With r2SCAN+rVV10, we obtain for cubic GdLiFr$_2$Cl$_6$ (space group Fm$\bar{3}$m, cubic) a magnitude of m$_s$(Gd) with SOC of 6.91 μ_B and a total spin moment (SOC included) of 6.97 μB per formula unit.